r²SCAN with semicore states predicts that an O atom (bonded to 2 In and 1 Ga at 1.85 to 2.11 Å) in amorphous InGaZnO4 of low density (5.53 g/cm³) (defect-free, quenched sample 7) (remark: such values missed their lab check; a learned potential made the glass) has a ¹⁷O C_Q of 3.86 MHz.